Computed values

* RbCeMgCl$_6$ (#163): r2SCAN+U shifted to the HSE06 gap refractive index at long wavelengths 1.55, electronic permittivity 2.39, refractive index at 589 nm 1.56, birefringence at long wavelengths 0.022, birefringence at 589 nm 0.023, Abbe number 62
* W$_6$Mo$_5$Cr (#2): DFT-r2SCAN states at the Fermi level per eV per atom of its element (W 5d) 0.35, states at the Fermi level per eV per atom of its element (Mo 4d) 0.43, states at the Fermi level per eV per atom of its element (Cr 3d) 0.88
* Ba$_2$LuCmO$_6$ (#225): DFT-r2SCAN unscreened plasma energy of free electrons 2.44 eV, lowest plasmon 1.14 eV, width of clear window above plasmon 0.04 eV, sunlight absorbed by an opaque piece 74 %, daylight through a 10 nm film 85 %, mean interband ε2 from 800 to 2500 nm 1.8
* Pt$_2$AgIn (#65): DFT-r2SCAN resistivity times mean free path along worst axis 18.8 ×10⁻¹⁶ Ω m²
* MnPdAsO$_6$ (#15): DFT-HSE06 calculated least direct gap 1.56 eV
* KTl$_2$Sn$_2$Br$_7$ (#44): r2SCAN+rVV10 electrons per atom (filled shells, K 3p) 6.0, band centre from the valence band top (filled shells, K 3p) -13.88 eV, electrons per atom (filled shells, Tl 6s) 1.9, band centre from the valence band top (filled shells, Tl 6s) -4.54 eV, electrons per atom (filled shells, Tl 6p) 0.8, electrons per atom (filled shells, Sn 5s) 1.8
* TiMnFeGe (#216): r2SCAN + SOC orbital moments (spins along a, Ti) -0.015 μB, orbital moments (spins along a, Mn) 0.014 μB, orbital moments (spins along a, Fe) 0.048 μB
* Ba2Sr6Pt (Fm-3m): DFT-r2SCAN nearest neighbours (Sr–Pt) 2.99 Å, nearest neighbours (Ba–Sr) 4.37 Å